Calculated properties

r2SCAN meta-GGA gives LaTiO₃ in R3̄c a DOS within ~0.4 eV of E_F of 0.480 states/eV per atom.
HISS gives a thin film exposing the (010) face of Sc₂Ni₂Zn (approximately 8 Å thick, indexed in the ordered unit cell, with Pt on the outermost Ni sites) a calculated energy gap of 0.00 eV.
HISS predicts that a substitutional copper impurity at the nickel site (Cu_Ni) (site 3 of 4) in CaY₃Ni₈ in Cm (1 of 24 replaced) has a DOS within ~0.4 eV of E_F of 0.381 states/eV per atom.
HSE06 hybrid DFT gives Fr4HgAs2 in C2/m a calculated energy gap of 0.70 eV.
DFT (PBEsol) gives the (100) surface of In2GeSTe2 in I4mm (8.4 Å film) a WF of 4.41 eV.
PET-OMAD-S (machine-learned potential) gives Nb₁₄PtSn in Cmmm a VRH shear modulus G of 44.21 GPa, a Hill-averaged Young's modulus of 121.5 GPa and a ν_VRH of 0.373.
r2SCAN+D3(BJ) gives Ta8SeS3 in I4mm a calculated energy gap of 0.00 eV.
MACE-MPA-0 (machine-learned potential) gives BiSO in I4/mmm an E_form of -0.89 eV per atom.
HISS gives the (112̄0) facet of RaGaAs in P3m1 (13.1 Å thick film) an ionisation energy of 3.10 eV.
HSE06 hybrid DFT predicts that the (110) facet of Heusler ScPd₂In (9.2 Å thick film) has a WF of 4.00 eV.
MS0 predicts that a neutral fluorine interstitial (Fᵢ) in ordered Hf₀.₅Zr₀.₂₅Ti₀.₂₅O₂ in P4̄2m (pure-element reservoirs, 24-atom supercell) (remark: doubtful: it includes the strain energy of another functional's geometry) has an E_form of 0.76 eV.
When InGaO3 (β-Ga2O3 type, C2/m) is measured, the band gap is 3.3 eV (approximate). RS-DDH predicts that hexagonal InGaO3 in P63/mmc has a calculated widest band gap in the vicinity of the Fermi level of 3.696 eV and a calculated E_LUMO − E_HOMO of 3.696 eV.
DFT-LDA predicts that the (112̄0) facet of Na₂CdSTe in P3m1 (4.6 Å thick film) has an ionisation energy of 4.62 eV.
r2SCAN meta-GGA gives a substitutional lead impurity at the bismuth site (Pb_Bi) in Nb₃Bi in Pm3̄n (1 of 8 replaced) a DOS within ~0.4 eV of E_F of 0.702 states/eV per atom.
DFT (PBEsol) gives B substituting for C (site 4 of 4) in Hf2Ta5C7 in R-3m (14.3% B) a DOS within ~0.4 eV of E_F of 0.283 states/eV per atom.
vdW-DF2 predicts that a sheet of TaSe2 in R-3m (1 layer) has a cleaving energy of 0.28 J/m2.
r2SCAN meta-GGA predicts that Y₃Sc₃P₂As₃Sb in Cm has a bulk modulus K of 83 GPa.
DFT (PBEsol) gives the (101̄0) facet of Y₆MnAs₂ in P6̄2m (6.7 Å thick film) a WF of 2.95 eV.
HISS gives the (110) facet of TiNiSb in F4̄3m (10.4 Å thick film) a calculated energy gap of 0.00 eV.
DFT (PBEsol) gives the (11-20) surface of CaScB4 in P6/mmm (6.3 Å film) a WF of 3.05 eV.
HSE06 hybrid DFT gives a substitutional antimony impurity at the phosphorus site (Sb_P) (8-fold site) in MgY₂Rh₄P₃ in C222 (1 of 9 replaced) (remark: doubtful: it includes the strain energy of another functional's geometry) an energy of substitution of 0.32 eV.
DFT (PBEsol) gives Na₃CrSiCO₇ in P2₁/m a total magnetic moment per atom of 0.23 Bohr magnetons per atom.
HSE06 hybrid DFT gives a substitutional cesium impurity at the barium site (Cs_Ba) in Ba₂TmNbO₆ in Fm3̄m (1 of 8 replaced) a spin polarization ratio near the Fermi energy of -100 %, a total spin magnetic moment of the cell of 9 μ_B and a largest local spin magnetic moment μ_spin of 2.155 μ_B.
DFT (PBEsol) predicts that the (10-11) surface of Pd2AuSn4 in R-3m (7.5 Å film) has a surface formation energy of 0.76 J/m2.